DFT results

compound; space group; system; method; remark; work function φ [eV]
platinum antimonide (Pt3Sb2); Ibam; (110) face, 22.3 Å film; DFT (LDA); -; 4.8
zirconium tin selenide (ZrSnSe4); Pmn21; 2D slab, 3 layers; optB88-vdW; -; 6.1
NiAgAl3 intermetallic; R3m; (11-20) face, 5.7 Å film; HSE12s; -; 4.3
HgBi2 intermetallic; P-3m1; (0001) face, 10.7 Å film; DFT (LDA); -; 4.3
WNbSSe3; Pmn21; 2D slab, 3 layers; r2SCAN+D3(BJ); doubtful; 5.7
nickel copper selenide (Ni4CuSe8); F-43m; (001) face, 4.9 Å film; DFT-r2SCAN; -; 5.5
hafnium zirconium titanium nitride (HfZr2TiN4); C2/m; (010) face, 7.9 Å film; DFT-HSE06; -; 3.1
RuCoNi intermetallic; C2/m; (100) face, 20.9 Å film; DFT (LDA); -; 4.5
Co2AlSi2; P-3m1; (10-10) surface, 10.1 Å film; DFT-PBEsol; -; 4.8
titanium tin tantalum sulfide (TiSn2TaS8); -; neutral S vacancy (next to 2 Sn and 1 Ti) in a sheet, 36-atom cell; DFT-HSE06; -; 5.7
(100)-oriented tetragonal ReFeSr2O6 surface; -; 8.3 Å film; DFT-PBEsol; doubtful; 4.0
NbRhAl2 intermetallic; P4/mmm; (110) face, 10.4 Å film; DFT-HSE06; -; 4.4